First-principles data

Calculations on AlN, layered hexagonal, buckling suppressed by constraint, cation-site dopants Ca (8.33%) and Ti (8.33%) (epitaxially strained to the (0001) plane of the wurtzite phase at -3% biaxial strain, single Al$_{40}$Ca$_{4}$Ti$_{4}$N$_{48}$ SQS) with HSE06 on r2SCAN+rVV10 geometries (remark: not checked against measurements) yield an energy relative to the wurtzite film of 607.0 meV per formula unit.

Calculations on the band of the symmetric N-C stretch of CH3 bonded to N (the lower in wavenumber of 2 such; one mode per cell) at the reacting site after the step Hf(NMe2)4 → Hf(NMe2)3* + NMe2* on bare p(2x2) Ge(100) slab with buckled Ge–Ge dimers (1.3 nm² surface cell) with PBEsol (remark: not checked against measurements; another conformer than in r2SCAN+rVV10; the product may have lower forms) yield an infrared intensity (per cell, field normal to the surface) of 2.8 km/mol.

Calculations on gaseous Te(OiPr)2 (name: diisopropoxotellurium) with ωB97M-V without VV10//ωB97X-D3(BJ) yield a dipole moment of 0.03 D.

With HSE06, we obtain for the (Mg$_{Al}$–Zn$_{Al}$) defect complex in 2H-aluminium nitride (charge +1, spin 3/2, about C1 symmetry, nucleus: N with 3 Al at 1.91 Å and 1 Mg at 2.25 Å, with the most spin) (remark: the ground state is unsure) an isotropic ¹⁴N hyperfine coupling a of 5.40 MHz, an axial ¹⁴N hyperfine coupling b (A∥ = a + 2b) of 10.3 MHz, a quadrupole coupling eQVzz/h of ¹⁴N of 5.17 MHz, a field-gradient asymmetry η of 0.02, a net spin on the atom (in its Voronoi cell) of 0.658 electrons and a net s spin on the atom (in its PAW sphere) of 0.014 electrons.

With r2SCAN, we obtain for dissolved Os in hafnium diboride (space group P6/mmm) (chemical potentials bounded by the elemental phases or spontaneous vacancy formation, competing compounds not considered) (remark: this method missed its lab check; may not be converged with the cell's size; this route is in doubt) an equilibrium activation energy of diffusion by Hf vacancies, from its most stable site (Hf-rich) of 9.55 eV and an equilibrium activation energy of diffusion by Hf vacancies, from its most stable site (B-rich) of 6.15 eV.

Calculations on Ru(C2H5)Cl(CO)3 adsorbed on Al/Ru-terminated RuAl(110) with rev-vdW-DF2 (remark: a ligand is bound by another atom than usual) yield a shortest bond from adsorbate Ru to surface Al of 2.58 Å, a shortest bond from adsorbate Ru to surface Ru of 2.69 Å, a shortest bond from adsorbate C to surface Ru of 1.99 Å, a shortest bond from adsorbate C to surface Al of 2.32 Å, a shortest bond from adsorbate O to surface Ru of 2.23 Å and a shortest bond from adsorbate Cl to surface Ru of 2.50 Å.

Calculations on an In atom (bonded to 6 O; 3.53 Å from the defect) at interstitial H (charge -1; as a hydroxyl; nearest metals In at 2.4 Å, In at 2.7 Å, In at 2.7 Å, In at 2.8 Å and Zn at 2.8 Å) in amorphous In-Zn oxide (In:Zn = 2:1) with r2SCAN (remark: not checked against measurements; a learned potential made the glass; the structure isn't a minimum in HSE06; it may ionize in a larger cell; metals trap two of the electrons, and in HSE06 such forms are almost never as stable as charge +1; without the cell's charged background, about 0.2 eV higher per unit of positive charge; with the core hole its sign may differ) yield an initial-state In 1s binding-energy shift (relative to its element's mean in the defect-free film) of 0.05 eV and an initial-state In 1s binding-energy shift (relative to the same atom without the defect) of 0.12 eV.

Calculations on B adsorbed on Ru(10$\bar{1}$0) (most favorable site, 1.4 B atoms nm⁻²) with r2SCAN+rVV10 on rescaled rev-vdW-DF2 geometries (remark: the same calculation in rev-vdW-DF2 missed its lab check on pure metals) yield an adsorption energy (B taken from gaseous BH3 minus 3/2 H2, negative if exothermic) of -1.41 eV.

With binary-encounter-Bethe (BEB) theory on Hartree-Fock orbitals with an ωB97M-V threshold, we obtain for gaseous MnCp(CO)2(OH2) (name: aquadicarbonyl(cyclopentadienyl)manganese) (remark: not checked against measurements) an electron-impact ionization rate coefficient (Maxwellian electrons, kT = 2 eV) of 9.6e-16 m³/s, an electron-impact ionization rate coefficient (Maxwellian electrons, kT = 3 eV) of 5.4e-15 m³/s, an electron-impact ionization rate coefficient (Maxwellian electrons, kT = 5 eV) of 2.8e-14 m³/s and an electron-impact ionization rate coefficient (Maxwellian electrons, kT = 10 eV) of 1.4e-13 m³/s.

With ωB97M-V//ωB97X-D3(BJ), we obtain for the gas-phase dissociative electron attachment e⁻ + V(NtBu)H3 → VH3 + NtBu⁻ (remark: not checked against measurements; unsure, as CCSD(T) disagrees; the double hybrid and the other functionals disagree) a thermochemical threshold energy at 0 K of 3.58 eV.

With B3LYP-D4/C-PCM, we obtain for Zn–Se bond cleavage in Zn(OH)(H$_{2}$O)$_{2}$-SeH (a cluster model of ZnSe) by HCl in aqueous solution (with 3 extra waters treated explicitly, 1 mol L⁻¹ preassembled etchant, metal first coordinates the incoming group) (remark: this method missed its lab check; the metal has fewer neighbors than in many solids, so may react far more easily than its film; the metal may hold too few waters; ωB97M-V's barriers on metals are below measured ones) a Gibbs energy rise at 25 °C (between the two points that set ωB97M-V's barrier) of 56.5 kJ/mol.

With r2SCAN, we obtain for an O atom (bonded to 4 In; 3.89 Å from the defect) at an O vacancy holding two H (charge 0; as two H on metals; the missing O was bonded to 2 In and 2 Ga; nearest metals Ga at 1.8 Å, In at 2.3 Å, Ga at 2.5 Å, In at 2.6 Å and Ga at 3.5 Å) in amorphous In-Ga-O with In:Ga = 3:1 (remark: not checked against measurements; a learned potential made the glass; with the core hole its sign may differ) an initial-state O 1s binding-energy shift (relative to its element's mean in the defect-free film) of 0.26 eV and an initial-state O 1s binding-energy shift (relative to the same atom without the defect) of 0.01 eV.

With r2SCAN, we obtain for a Ga atom (with a share of the trapped electrons; neighbours O at 1.94, 1.94, 1.95 and 2.22 Å; nearest metal Ga at 2.42 Å; 1.72 Å from the defect) at an O vacancy (charge 0; the missing O was bonded to 3 Ga; nearest metals Ga at 1.2 Å, Ga at 1.7 Å, Ga at 3.0 Å, Zn at 3.1 Å and Ga at 3.5 Å) in amorphous oxide with a metal composition of In:Ga:Zn = 1:4:1 (remark: not checked against measurements; a learned potential made the glass; with the core hole its sign may differ) an initial-state Ga 1s binding-energy shift (relative to its element's mean in the defect-free film) of -0.20 eV and an initial-state Ga 1s binding-energy shift (relative to the same atom without the defect) of -0.03 eV.

With r2SCAN ΔSCF on r2SCAN+rVV10 geometries, we obtain for a Zn atom (bonded to 5 O and Sn of the surface) of the adsorbed product of the step O-H* + O-ZnEt* → (O)2Zn* + C2H6 (earlier: ZnEt2 binds at O-H and loses Et as C2H6) on hydroxylated rutile SnO$_{2}$(110) with 4.7 terminal and 4.7 bridging OH per nm² (coverage = 0.78/nm2) (remark: not checked against measurements; the product may have lower forms) a core-level Zn 2p3/2 binding-energy shift (relative to Zn bonded to 2 C in gaseous ZnEt2) of -0.55 eV, an initial-state part of the Zn 2p3/2 shift (relative to Zn bonded to 2 C in gaseous ZnEt2) of -0.19 eV and a final-state (screening) part of the Zn 2p3/2 shift (relative to Zn bonded to 2 C in gaseous ZnEt2) of -0.36 eV.

With RPBE, we obtain for platinum monosilicide (space group Pnma) (structure type MnP, b < a < c, shear plane (010), shear direction [100], all other σ$_{ij}$ = 0) (remark: not checked against measurements; in r2SCAN the structure is unstable, or nearly so, even before it's strained; another distortion may set in much earlier; the structure may change to another form before the highest stress; earlier instabilities weren't tested; the crystal gives way abruptly) an engineering shear strain at the peak stress of 39.4 %.

Calculations on a Ga atom (bonded to 4 O; 2.61 Å from the defect) at interstitial H (charge -1; as a hydroxyl; nearest metals Zn at 2.4 Å, In at 2.6 Å, Ga at 2.6 Å, In at 2.7 Å and In at 2.9 Å) in amorphous oxide with a metal composition of In:Ga:Zn = 3:1:1 with LAK on r2SCAN geometries (remark: such values missed their lab check; a learned potential made the glass; metals trap two of the electrons, and in HSE06 such forms are almost never as stable as charge +1; includes a lasting rearrangement of the glass) yield a quadrupole coupling C_Q of ⁷¹Ga of -7.3 MHz.